When SrFeOsO6 [P312] is calculated with PBEsol+U+SOC (remark: doubtful: it includes the strain energy of another functional's geometry), the energy of mixing from SrOs2O6 and SrFe2O6 in the P-31m structure is -12.50 meV/atom.